Computed values

LC-ωPBE-D3(BJ)/SMD//B3LYP-D4 predicts that the aqueous scission of the yttrium–oxygen bond in Y(OH)2(H2O)-OY(OH)2(H2O) (a molecular model for Y2O3) by HF in the presence of H3O⁺ (3 further explicit waters, etchant at 1 mol/L, its parts already together, a path on which the metal first binds the new group) (remark: this method missed its lab check; includes the metal's uptake of water; the metal may hold too few waters; forms with a further bridge, which can be much lower, were left out) has a Gibbs free energy of the intermediate (bond intact, new non-water ligand on the metal) relative to the separated reactants at 25 °C of -211.8 kJ mol⁻¹, a Gibbs energy of the Y–O cleavage transition state (TS2) at 25 °C measured from the reactants at infinite separation of -169.9 kJ mol⁻¹ and a Gibbs free energy of the product complex relative to the separated reactants at 25 °C of -189.6 kJ mol⁻¹.